Calculated properties

Calculations on Cs6Ho21Te34Cl [C2/m] with r2SCAN+rVV10 yield a centre of gravity of the occupied Te 5p states with respect to the top of the valence band of -2.05 eV, a Cl 3p electron count per atom (filled states) of 5.8 and a centre of gravity of the occupied Cl 3p states with respect to the top of the valence band of -2.83 eV.

Calculations on Cu2In2SeS3 [C2] with r²SCAN yield a centre of gravity of the occupied Se 4p states with respect to the top of the valence band of -3.57 eV, a S 3p electron count per atom (filled states) of 4.8 and a centre of gravity of the occupied S 3p states with respect to the top of the valence band of -4.12 eV.

With r2SCAN+rVV10, we obtain for RbSbSeS [P-1] a centre of gravity of the occupied Se 4p states with respect to the top of the valence band of -1.69 eV, a S 3p electron count per atom (filled states) of 4.8 and a centre of gravity of the occupied S 3p states with respect to the top of the valence band of -2.02 eV.

With r2SCAN+rVV10, we obtain for ordered K0.5Na0.5TlCl4 [I-4] a centre of gravity of the occupied Cl 3p states with respect to the top of the valence band of -1.07 eV.

Calculations on K5GaI6 [C2/m] with r2SCAN+rVV10 yield a centre of gravity of the occupied I 5p states with respect to the top of the valence band of -1.31 eV.

Calculations on Rb2KWCl8 [P-1] with r2SCAN+U+rVV10 yield a centre of gravity of the occupied Cl 3p states with respect to the top of the valence band of -2.07 eV.

Calculations on LiNpSeS [R3m] with r²SCAN yield a centre of gravity of the occupied S 3p states with respect to the top of the valence band of -3.51 eV.

With r2SCAN+rVV10, we obtain for KGeI2Cl [P21/m] a centre of gravity of the occupied I 5p states with respect to the top of the valence band of -1.66 eV, a Cl 3p electron count per atom (filled states) of 5.4 and a centre of gravity of the occupied Cl 3p states with respect to the top of the valence band of -2.72 eV.

Calculations on HgSnCl4 [C2/c] with r2SCAN+rVV10 yield a centre of gravity of the occupied Cl 3p states with respect to the top of the valence band of -2.31 eV.

Calculations on GaNb4Te8 [R3m] with r2SCAN+rVV10 yield a centre of gravity of the occupied Te 5s states with respect to the top of the valence band of -11.20 eV, a Te 5p electron count per atom (filled states) of 4.2 and a centre of gravity of the occupied Te 5p states with respect to the top of the valence band of -2.80 eV.

With r2SCAN+rVV10, we obtain for LaH2I3 [C2/m] a centre of gravity of the occupied I 5p states with respect to the top of the valence band of -1.20 eV.

With r²SCAN, we obtain for SrAg2GeSe2S2 [C2] a centre of gravity of the occupied Se 4p states with respect to the top of the valence band of -3.63 eV, a S 3p electron count per atom (filled states) of 4.9 and a centre of gravity of the occupied S 3p states with respect to the top of the valence band of -3.99 eV.

Calculations on CuIn2PSe2 [I-4m2] with r2SCAN+rVV10 yield a centre of gravity of the occupied P 3p states with respect to the top of the valence band of -3.45 eV, a Se 4p electron count per atom (filled states) of 4.6 and a centre of gravity of the occupied Se 4p states with respect to the top of the valence band of -3.62 eV.

With r2SCAN+rVV10, we obtain for Na2In2Se3S [C2] a centre of gravity of the occupied S 3p states with respect to the top of the valence band of -1.79 eV.

Calculations on TlSeS [C2] with r2SCAN+rVV10 yield a centre of gravity of the occupied S 3p states with respect to the top of the valence band of -4.23 eV.

Calculations on LaZn3As3 [P63/m] with r2SCAN+rVV10 yield a centre of gravity of the occupied As 4s states with respect to the top of the valence band of -11.09 eV, an As 4p electron count per atom (filled states) of 4.4 and a centre of gravity of the occupied As 4p states with respect to the top of the valence band of -2.84 eV.

Calculations on RaPb2As2 [R-3m] with r2SCAN+rVV10 yield a centre of gravity of the occupied As 4p states with respect to the top of the valence band of -2.23 eV.

With r2SCAN+rVV10, we obtain for LaCuSe2 [P3m1] a centre of gravity of the occupied Se 4p states with respect to the top of the valence band of -2.64 eV.

Calculations on SrSnTe2 [P4/mmm] with r2SCAN+rVV10 yield a centre of gravity of the occupied Te 5p states with respect to the top of the valence band of -2.33 eV.

Calculations on K2SrThSe4 [P2/m] with r2SCAN+rVV10 yield a centre of gravity of the occupied Se 4p states with respect to the top of the valence band of -1.20 eV.

With r2SCAN+rVV10, we obtain for PdSiTe3 [C2/m] a centre of gravity of the occupied Te 5p states with respect to the top of the valence band of -2.79 eV.

With r2SCAN+U, we obtain for AgCoPuCl6 [P-31c] a centre of gravity of the occupied Pu 5f states with respect to the top of the valence band of -0.55 eV, a Cl 3p electron count per atom (filled states) of 5.5 and a centre of gravity of the occupied Cl 3p states with respect to the top of the valence band of -2.93 eV.

With r2SCAN+rVV10, we obtain for Rb2PbBr4 [Pbam] a centre of gravity of the occupied Br 4p states with respect to the top of the valence band of -1.48 eV.

With r2SCAN+rVV10, we obtain for Cs3SnCl7 [P4/mbm] a centre of gravity of the occupied Cl 3p states with respect to the top of the valence band of -1.71 eV.

Calculations on NaAlTeS [Cc] with r2SCAN+rVV10 yield a centre of gravity of the occupied S 3p states with respect to the top of the valence band of -2.40 eV.

Calculations on Ag3AsS4 [Pmn21] with r²SCAN yield a centre of gravity of the occupied S 3p states with respect to the top of the valence band of -3.18 eV.

Calculations on AgSnBr3 [P21/m] with r2SCAN+rVV10 yield a centre of gravity of the occupied Br 4p states with respect to the top of the valence band of -2.51 eV.

With r2SCAN+rVV10, we obtain for Cs2TlBiCl6 [P21/c] a centre of gravity of the occupied Bi 6s states with respect to the top of the valence band of -9.75 eV, a Bi 6p electron count per atom (filled states) of 1.8, a Cl 3p electron count per atom (filled states) of 5.6 and a centre of gravity of the occupied Cl 3p states with respect to the top of the valence band of -2.55 eV.

Calculations on Cs2GeI2Cl4 [I4/mmm] with r2SCAN+rVV10 yield a centre of gravity of the occupied I 5p states with respect to the top of the valence band of -0.97 eV, a Cl 3p electron count per atom (filled states) of 5.5 and a centre of gravity of the occupied Cl 3p states with respect to the top of the valence band of -2.41 eV.

With r2SCAN+rVV10, we obtain for Sn3Se2S2 [C2/m] a centre of gravity of the occupied S 3p states with respect to the top of the valence band of -3.27 eV.

With r2SCAN+rVV10, we obtain for RbBiZnTe3 [P21/m] a centre of gravity of the occupied Zn 3d states with respect to the top of the valence band of -6.68 eV, a Te 5s electron count per atom (filled states) of 1.9, a centre of gravity of the occupied Te 5s states with respect to the top of the valence band of -10.30 eV, a Te 5p electron count per atom (filled states) of 4.8 and a centre of gravity of the occupied Te 5p states with respect to the top of the valence band of -1.67 eV.

Calculations on Cu2MgGeTe4 [I-42m] with r2SCAN+rVV10 yield a centre of gravity of the occupied Te 5s states with respect to the top of the valence band of -11.66 eV, a Te 5p electron count per atom (filled states) of 4.6 and a centre of gravity of the occupied Te 5p states with respect to the top of the valence band of -3.19 eV.